Computed values

r2SCAN+U shifted to the HSE06 gap run on monoclinic Ca₂CoSbO₆ (P2₁/m) finished: long-wavelength limit of the optical refractive index n∞ = 2.09, high-frequency dielectric constant = 4.37, RI at 589 nm = 2.20, birefringence in the long-wavelength limit = 0.239, birefringence Δn at 589 nm = 0.351, Abbe number Vd = 11
r2SCAN meta-GGA run on tetragonal Sc₃Pd₁₂In (P4/mmm) finished: first-neighbor distance r(Sc–Pd) = 2.80 Å, first-neighbor distance r(Pd–In) = 2.81 Å, Pd–Pd nearest-neighbor distance = 2.81 Å